[DFT-PBEsol] AsBiK2Li4 in Pmm2: energy of formation = -0.53 eV per atom
[DFT-PBEsol] HgMgSe4Sn2 in P2/m: energy of formation = -0.53 eV per atom
[DFT (LDA)] Cd2MgSeTe2 in Imm2: energy of formation = -0.60 eV per atom
[DFT-r2SCAN] AgSiY in P-6m2: energy of formation = -0.56 eV per atom
[AM05] BaLi2Sb2Sr in P-3m1: energy of formation = -0.93 eV per atom
[DFT (LDA)] F3KLi2 in Immm: energy of formation = -3.08 eV per atom
[r²SCAN+D3(BJ)] MgCd2HgO4 in Cmmm (remark: doubtful: it includes the strain energy of another functional's geometry): energy of formation = -1.43 eV per atom
[PET-OMAD-S (machine-learned potential)] MoP4TaW2 in P3m1: energy of formation = -0.68 eV per atom
[mBEEF] Cl3FRb2V in Immm (remark: not the ground state; doubtful: it includes the strain energy of another functional's geometry): energy of formation = -2.30 eV per atom
[DFT-r2SCAN] S2Se3Sn6Te in P2/m: energy of formation = -0.37 eV per atom
[DFT-PBEsol] NbTa5Te6 in P-62m: energy of formation = 0.08 eV per atom
[BEEF-vdW] In2Sb2Se3Te3 in Pm: energy of formation = -0.27 eV per atom
[DFT-PBEsol] FSSr in C2/m: energy of formation = -2.70 eV per atom
[DFT-HSE06] Al4CuRh2 in Cmmm (remark: doubtful: it includes the strain energy of another functional's geometry): energy of formation = -0.85 eV per atom
[DFT-PBEsol] B3Ba4N6Na in Im-3m: energy of formation = -1.07 eV per atom
[PET-OMat-S (machine-learned potential)] GeInMn2 in P4/mmm: energy of formation = 0.11 eV per atom